First-principles data

aqueous oxidation of the Si-H bond of Si(SiH3)3-H (a cluster model of silicon) by H2O2 with H3O⁺, 3 more explicit waters, c(etchant) = 1 mol/L, etchant preassembled, oxidation in one step; ωB97M-V/C-PCM//B3LYP-D4 (remark: this method missed its lab check; the change with temperature is unreliable; probably too high, as this functional overestimates saddles with a long O-O bond); log₁₀(k_TST/s⁻¹) per bond (80 °C, [preassociated etchant] = 1 M) -8.8
the aqueous cleavage of the Si-O bond of Si(OH)2F-OSi(OH)3 (a cluster model of SiO2) by F⁻, 3 further explicit waters, etchant at 1 mol/L, associative path; LC-ωPBE-D3(BJ)/SMD//B3LYP-D4 (remark: this method missed its lab check; the change with temperature is unreliable); log10 of the Eyring rate constant per bond (s⁻¹) at 80 °C and 1 M etchant 1.6
the aqueous oxidation of the Si-Si bond of SiH2(OH)-Si(OH)3 (a cluster model of silicon) by peracetic acid, 3 further explicit waters, etchant at 1 mol/L, multistep oxidation; ωB97M-V/C-PCM//B3LYP-D4 (remark: this method missed its lab check; the change with temperature is unreliable); log10 of the Eyring rate constant per bond (s⁻¹) at 80 °C and 1 M etchant -1.8
HCl-mediated Si–N bond cleavage in the Si(NH2)2F-NHSiH3 cluster model of SiN_x in water, 1 M pre-complexed etchant, +3 explicit H2O, associative route; ωB97M-V/C-PCM//B3LYP-D4 (remark: this method missed its lab check; the change with temperature is unreliable; probably overstates the barrier, as another protonated group would leave first; ωB97M-V's Si-N barriers are far below those from measured etch rates); log₁₀(k_TST/s⁻¹) per bond (80 °C, [preassociated etchant] = 1 M) -3.9
aqueous scission of the silicon–oxygen bond in Si(OSiH3)F2-OSiH3 (a molecular model for SiO2) by HF in the presence of H3O⁺, 1 M pre-complexed etchant, +3 explicit H2O, associative route; DLPNO-CCSD(T)/CBS//B3LYP-D4 plus ωB97M-V/SMD solvation (remark: this method missed its lab check; the change with temperature is unreliable); log₁₀(k_TST/s⁻¹) per bond (80 °C, [preassociated etchant] = 1 M) 2.5
Si–Si oxidation in SiF3–SiH3 (Si cluster model) by CH3COOOH(aq), stepwise oxidation mechanism, 3 additional explicit waters, etchant concentration 1 mol/L; ωB97M-V/C-PCM//B3LYP-D4 (remark: this method missed its lab check; the change with temperature is unreliable); log10 of the Eyring rate constant per bond (s⁻¹) at 80 °C and 1 M etchant 2.0
silicon–fluorine bond cleavage by NH3 in aqueous media on a halogen-etched silicon surface modeled as a Si(SiH3)3–F cluster, 3 extra explicit H2O, [etchant] = 1 M, associative pathway; r²SCAN-D4/SMD//B3LYP-D4 (remark: this method missed its lab check; the change with temperature is unreliable); log10 of the Eyring rate constant per bond (s⁻¹) at 80 °C and 1 M etchant -0.2
the aqueous cleavage of the Si-O bond of Si(OH)3-OSiH3 (a cluster model of SiO2) by HCl, 3 further explicit waters, etchant at 1 mol/L, its parts already together, associative path; ωB97M-V/C-PCM//B3LYP-D4 (remark: this method missed its lab check; the change with temperature is unreliable); log₁₀(k_TST/s⁻¹) per bond (80 °C, [preassociated etchant] = 1 M) -1.0
aqueous cleavage of the Ti-N bond of Ti(OH)3-NHTi(OH)3 (a cluster model of the oxidised surface of a nitride of Ti) by oxalic acid, 3 additional explicit H₂O, etchant at 1 mol L⁻¹, path starting with binding of the new group at the metal center; ωB97M-V/C-PCM//B3LYP-D4 (remark: this method missed its lab check; the change with temperature is unreliable; rough, as its top isn't a saddle; the metal has fewer neighbors than in many solids, so may react far more easily than its film; the metal may hold too few waters; ωB97M-V's barriers on metals are below measured ones; forms with a further bridge, which can be much lower, were left out); log10 of the Eyring rate constant per bond (s⁻¹) at 80 °C and 1 M etchant 0.7
the aqueous cleavage of the Si-H bond of Si(SiH3)3-H (a cluster model of silicon) by NH3, 3 further explicit waters, etchant at 1 mol/L, direct path with no adduct; r²SCAN-D4/SMD//B3LYP-D4 (remark: this method missed its lab check; the change with temperature is unreliable); log10 of the Eyring rate constant per bond (s⁻¹) at 80 °C and 1 M etchant -12.0
aqueous cleavage of the Si-C bond of Si(OH)3-C≡CH (a cluster model of a low-k film, as made or after a plasma) by HF2⁻, 3 extra explicit H2O, [etchant] = 1 M, associative pathway; LC-ωPBE-D3(BJ)/SMD//B3LYP-D4 (remark: this method missed its lab check; the change with temperature is unreliable; B3LYP-D4 and ωB97M-V disagree, so the saddle may be misplaced); log10 of the Eyring rate constant per bond (s⁻¹) at 80 °C and 1 M etchant 0.9
aqueous cleavage of the Si-Si bond of SiH2(OH)-SiH2PH2 (a cluster model of phosphorus-doped silicon) by HF, 3 extra explicit H2O, [etchant] = 1 M, associative pathway; PBE0-D3(BJ)/SMD//B3LYP-D4 (remark: this method missed its lab check; the change with temperature is unreliable); log10 of the Eyring rate constant per bond (s⁻¹) at 80 °C and 1 M etchant -1.1